Simulation summary

Calculations on Li2MnZr6Cl15 (I4/mmm, no. 139) with HSE yield a computed minimum direct energy gap of 2.01 eV and a computed band gap with SOC of 1.93 eV. With r²SCAN, we obtain for Heusler LiPd2Ge (Fm-3m, no. 225) a shear modulus of 34 GPa and a modulus of elasticity in tension of 93 GPa.